Simulation summary

[r2SCAN meta-GGA] Cs2Sr2PBi (P4mm), -1.5% biaxial strain in the (100) plane: energy relative to the unstrained structure = 2.496 meV/atom, average in-plane normal stress (+ tensile, − compressive) = -0.610 GPa